DFT results

Task: estimate the ωB97X-D3(BJ) result for the transition state of the gas-phase protolysis NbCl5 + N2H4 → Nb(NH2NH)Cl4 + HCl (singlet path, step 1 of 2).
Answer: abs(ν_imag) 58 cm^-1, internuclear distance R(Cl–H) of the additional bond between the two reactant fragments 2.00 Å, Mayer bond order of the additional Cl–H bond between the two reactants 0.24 and Hirshfeld group charge Q of the atoms originating from the first reactant -0.34 e

Q: What does ωB97X-D3(BJ) give for the transition state of the gas-phase protolysis Ru(C2H5)Cp(CO)2 + HCl → RuCpCl(CO)2 + C2H6 (reaction step 1 of 2 on the singlet potential energy surface)?
A: The abs(ν_imag) is 1122 cm^-1, the internuclear distance R(Ru–H) of the additional bond between the two reactant fragments is 1.98 Å, the Mayer bond order of the additional Ru–H bond between the two reactants is 0.16 and the Hirshfeld group charge Q of the atoms originating from the first reactant is 0.41 e.

Q: What does ωB97X-D3(BJ) give for the transition state of the gas-phase protolysis MoH2Cp2 + HCl → MoH2CpCl + CpH (S = 0 pathway)?
A: The abs(ν_imag) is 274 cm^-1 and the Hirshfeld group charge Q of the atoms originating from the first reactant is 0.52 e.

Q: What does ωB97X-D3(BJ) give for the transition-state structure for vapor-phase formation of HfClI₃ and SiI(OSiH₃)₃ from HfI₄ and SiCl(OSiH₃)₃ (singlet path; second reactant: a molecular model of a chloride; surface modeled: silica) (remark: another of the model's groups binds in the highest saddle, which may lie too low)?
A: The abs(ν_imag) is 73 cm^-1, the internuclear distance R(Hf–O) of the additional bond between the two reactant fragments is 2.28 Å, the Mayer bond order of the additional Hf–O bond between the two reactants is 0.33 and the Hirshfeld group charge Q of the atoms originating from the first reactant is -0.04 e.

Q: What does ωB97X-D3(BJ) give for the transition state of the gas-phase reaction MoO2Br2 + B(OH)(OSiH3)2 → MoO(OB(OSiH3)2)(OH)Br2 (singlet path; second reactant: a molecular model of boron's hydroxyl; surface modeled: silica)?
A: The abs(ν_imag) is 1052 cm^-1 and the Hirshfeld group charge Q of the atoms originating from the first reactant is 0.19 e.

Q: What does ωB97X-D3(BJ) give for the transition state for the gas-phase ligand-exchange reaction Ir(CH₂CHCH₂)(CO)₃ + BH₃ → IrH(CO)₃ + BH₂CH₂CHCH₂ (S = 0 pathway)?
A: The abs(ν_imag) is 260 cm^-1, the internuclear distance R(Ir–B) of the additional bond between the two reactant fragments is 2.57 Å, the Mayer bond order of the additional Ir–B bond between the two reactants is 0.20 and the Hirshfeld group charge Q of the atoms originating from the first reactant is 0.16 e.

Task: estimate the ωB97X-D3(BJ) result for the transition state of the gas-phase reaction WCl5 + Si(OH)(OSiH3)3 → W(OSi(OSiH3)3)Cl4 + HCl (doublet path; second reactant: a molecular model of a lone silanol; surface modeled: silica).
Answer: abs(ν_imag) 986 cm^-1, Hirshfeld group charge Q of the atoms originating from the first reactant 0.03 e and net spin population on the first reactant fragment 0.99

Q: What does ωB97X-D3(BJ) give for the transition state for formation of MoO₂(SiCl₃)Br and HBr from MoO₂Br₂ and SiHCl₃ by homogeneous vapor-phase silylation (S = 0 pathway)?
A: The abs(ν_imag) is 386 cm^-1, the internuclear distance R(Mo–H) of the additional bond between the two reactant fragments is 2.09 Å, the Mayer bond order of the additional Mo–H bond between the two reactants is 0.15 and the Hirshfeld group charge Q of the atoms originating from the first reactant is -0.02 e.

Task: estimate the ωB97X-D3(BJ) result for the ScCl₃ + SiH₃ → ScCl₂ + SiH₃Cl TS (abstraction, gas phase) (doublet PES).
Answer: abs(ν_imag) 112 cm^-1, internuclear distance R(Sc–Si) of the additional bond between the two reactant fragments 2.84 Å, Mayer bond order of the additional Sc–Si bond between the two reactants 0.43, Hirshfeld group charge Q of the atoms originating from the first reactant -0.17 e and net spin population on the first reactant fragment 0.70

Task: estimate the ωB97X-D3(BJ) result for the transition state of the gas-phase reaction HN(CH3)2 + Si(OCH3)(OSiH3)3 → CH3OH + Si(OSiH3)3(N(CH3)2) (singlet path, step 2 of 2; second reactant: a molecular model of a methoxy group; surface modeled: silica).
Answer: abs(ν_imag) 286 cm^-1 and Hirshfeld group charge Q of the atoms originating from the first reactant 0.33 e

Task: estimate the ωB97X-D3(BJ) result for the transition state of the gas-phase abstraction RhCl(CO)2 + H → Rh(CO)2 + HCl (doublet path).
Answer: abs(ν_imag) 250 cm^-1, Hirshfeld group charge Q of the atoms originating from the first reactant -0.12 e and net spin population on the first reactant fragment 1.00

Task: estimate the ωB97X-D3(BJ) result for the transition state for the gas-phase protolysis reaction Ni(CH₂CHCH₂)₂ + HCl → Ni(CH₂CHCH₂)Cl + CH₃CHCH₂ (S = 0 pathway).
Answer: abs(ν_imag) 1065 cm^-1, internuclear distance R(Ni–H) of the additional bond between the two reactant fragments 1.71 Å, Mayer bond order of the additional Ni–H bond between the two reactants 0.20 and Hirshfeld group charge Q of the atoms originating from the first reactant 0.17 e

Q: What does ωB97X-D3(BJ) give for the transition state of the gas-phase abstraction SiCl(CH3)3 + H → Si(CH3)3 + HCl (doublet path)?
A: The abs(ν_imag) is 267 cm^-1, the internuclear distance R(Si–H) of the additional bond between the two reactant fragments is 1.69 Å, the Mayer bond order of the additional Si–H bond between the two reactants is 0.50, the Hirshfeld group charge Q of the atoms originating from the first reactant is -0.03 e and the net spin population on the first reactant fragment is 0.65.

Task: estimate the ωB97X-D3(BJ) result for the transition state of the gas-phase ligand exchange Mo(CH2CHCH2)Cp(CO)2 + AlH3 → MoH(CH2CHCH2)(CO)2 + AlH2Cp (reaction step 1 of 2 on the singlet potential energy surface).
Answer: abs(ν_imag) 236 cm^-1, internuclear distance R(Mo–Al) of the additional bond between the two reactant fragments 3.09 Å, Mayer bond order of the additional Mo–Al bond between the two reactants 0.17 and Hirshfeld group charge Q of the atoms originating from the first reactant 0.20 e

Task: estimate the ωB97X-D3(BJ) result for the transition state of the gas-phase ligand exchange Ir(acac)(CO)2 + Al(CH3)2Cl → IrCl(CO)2 + Al(acac)(CH3)2 (singlet path, step 1 of 2; acac: acetylacetonate).
Answer: abs(ν_imag) 66 cm^-1 and Hirshfeld group charge Q of the atoms originating from the first reactant 0.19 e

Q: What does ωB97X-D3(BJ) give for the transition-state structure for vapor-phase formation of W(NH₂)F₅ and SiF(NH₂)₃ from WF₆ and Si(NH₂)₄ (singlet path; second reactant: a molecular model of an amino group; surface modeled: silicon nitride)?
A: The abs(ν_imag) is 73 cm^-1 and the Hirshfeld group charge Q of the atoms originating from the first reactant is -0.14 e.